At the r²SCAN+rVV10 level, the reaction CH3* → CH2* + H* (decomposition of an adsorbed fragment; the group's H moves to a surface P atom that is three or more bonds from its site, and its C atom bonds to a surface In atom that is two bonds from its site) at two bonded surface atoms (In-CH3 and P-H) on otherwise clean InP(110) (1.47 nm² cell) shows a d(H–P) at the TS (bond formed) of 1.62 Å, a d(C–In) at the TS (bond formed) of 2.68 Å, a transition-state interatomic distance of the C–H bond broken in the reaction of 1.68 Å and a lower limit of the transition-state imaginary frequency of 1012 cm-1.